First-principles data

Formula & Symmetry & Case & Theory & Remark & Result \\
\hline
clean (110) surface of RuAl & - & O atom (in C6H15O3Si; bonded to C and Si, and to Ru of the surface) of reacted Si(OEt)4 (split into C6H15O3Si (on Al and Ru) and C2H5O (on Al and Ru)), areal coverage of 1.00 per square nanometer & RPBE ΔSCF on r²SCAN+rVV10 geometries & not checked against measurements; other products may be lower & core-level O 1s binding-energy shift (relative to O bonded to C and Si in gaseous Si(OEt)4, after adding the adsorbate-free surface's work function) -0.70 eV \\
a-SiO2 (F coverage: 4.1 nm⁻²) & - & reaction Ru(tmm)(CO)3 → Ru(tmm)(CO)2* + CO (Ru(tmm)(CO)3 = tricarbonyl(trimethylenemethane)ruthenium), surface cell area 1.45 nm² & optB88-vdW//r²SCAN+rVV10 & r2SCAN+rVV10 missed its lab check on barriers; a lower path may exist; one patch of a glass that a learned potential made; the slab has a lower form & activation barrier (from the adsorbed state) 2.14 eV; transition-state energy (relative to the separated reactants) 1.23 eV \\
single gas-phase pair of neutral Ge and Sn atoms & - & lowest-lying state found, rV(r)/(Z_1Z_2) in atomic units & scalar-relativistic r²SCAN & not checked against measurements & screening function (1.3 Å apart) 0.00243; screening function (1.4 Å apart) 0.00166; screening function (1.5 Å apart) 0.00111; screening function (1.6 Å apart) 0.000717; screening function (1.8 Å apart) 0.000224; screening function (2 Å apart) -4.37e-05 \\
Au cluster with 5 atoms on Ir(111) & - & lowest total energy among the structures sampled, no cluster-surface reaction & RPBE & the same calculation in r2SCAN+rVV10 missed its lab check; a larger cell may hold a lower, longer shape & energy to detach one atom as an isolated adatom 0.13 eV \\
Ta3 cluster on freestanding monolayer MoS2 with one in 16 top S atoms missing & - & lowest total energy among the structures sampled, no cluster-surface reaction & GGA-PBEsol & the same calculation in r2SCAN+rVV10 missed its lab check; each separated part has a vacancy of its own; rests on an intact structure that is metastable against reacting with the surface; the program warned about an electronic state; the flat form isn't level & energy to detach one atom as an isolated adatom -0.15 eV \\
ZrCp2 adsorbed on Si-terminated ZrSi2(021) (axes c < a < b) & - & - & rev-vdW-DF2 & - & shortest bond from adsorbate Zr to surface Si 2.74 Å; shortest bond from adsorbate Zr to surface Zr 3.55 Å; longest Zr-C bond length within the adsorbate 2.57 Å; longest C-C bond length within the adsorbate 1.43 Å \\
wurtzite GaN & P63mc & Zr on Ga's site, charge +1 & GGA-PBEsol & from a small supercell, whose images affect the defect strongly & on-site force constant of Zr (softest direction) 23.5 eV/Å²; on-site force constant of Zr (intermediate direction) 27.6 eV/Å²; on-site force constant of Zr (stiffest direction) 27.6 eV/Å² \\
SiICH3 adsorbed on Ti5Si3(0001) exposing both Si and Ti atoms & - & - & optB88-vdW//rev-vdW-DF2 & the same calculation in rev-vdW-DF2 missed its lab check; the program warned about an electronic state & formation energy (against CH4(g), SiH4(g), HI(g) and H2(g)) -2.42 eV \\
β-ZrF4(100) & - & reaction Zr* + 4 F* → Zr vacancy + ZrF4(g) at a top Zr atom (originally bonded to 6 F), 1.54 nm² cell & rev-vdW-DF2//r²SCAN+rVV10 & not checked against measurements & desorption energy of the etch product 2.56 eV \\
amorphous WO3 with 4.1 OH per nm² (a model of tungsten's native oxide) & - & reaction [C2H3O2]* + Ru(EtCp)2 → EtCp* + [C2H3O2]Ru(EtCp) (Ru(EtCp)2 = bis(ethylcyclopentadienyl)ruthenium) at a full inhibitor layer of acetic acid (bound by AcOH + OH* → C2H3O2* + H2O; 3.4 per nm²), 1.46 nm² cell, gas at 10 Pa & transition-state theory on optB88-vdW//r²SCAN+rVV10 & not checked against measurements; from a constrained structure, not a true saddle; one patch of a glass that a learned potential made; with estimated vibrations & log10 of the rate constant of the reaction from the adsorbed state in s⁻¹ (250 °C) -15.1 \\
delta-AuSn & P63/mmc, #194 & r2SCAN-relaxed structure & GGA-PBEsol & - & mean Fermi velocity 12.0 ×10⁵ m/s \\
single gas-phase pair of neutral K and Mo atoms & - & zero of energy at infinitely separated atoms, lowest electronic state obtained & scalar-relativistic r²SCAN & not checked against measurements & interaction energy (0.25 Å apart) 8527.5 eV; interaction energy (0.3 Å apart) 5641.1 eV; interaction energy (0.35 Å apart) 3922.0 eV; interaction energy (0.4 Å apart) 2716.7 eV; interaction energy (0.45 Å apart) 1941.9 eV; interaction energy (0.5 Å apart) 1432.8 eV \\